First-principles data

1. monoclinic Ni₃Cl₅Br (Cm, monoclinic), ultrathin sheet, 2L: vdW-DF2 largest spin moment on one atom 1.444 μB
2. monoclinic KLiMnO₂ (C2/m, monoclinic): RPBE largest spin moment on one atom 4.312 μB
3. CoCrS2Br2 (Pmm2): r²SCAN largest spin moment on one atom 2.731 μB
4. trigonal Gd₂O₂Se (P-3m1, trigonal): PBEsol+U largest spin moment on one atom 6.853 μB